DFT results

tetragonal NaAlSe2 (I4/mcm) | B3LYP (remark: without LO-TO splitting) | ω_max(Γ) 405 cm^-1